DFT results

| crystal | system | theory | remark | energy change of reaction from isolated reactants to adsorbed products [eV] |
|---|---|---|---|---|
| pristine amorphous HfO₂ | reaction Ru(tmm)(CO)3 → RuC7H6O3* (in which its C bonds to the surface's O; Ru(tmm)(CO)3 = tricarbonyl(trimethylenemethane)ruthenium), supercell area of 1.19 nm² | r²SCAN+rVV10 | not checked against measurements; one patch of a glass that a learned potential made | -1.52 |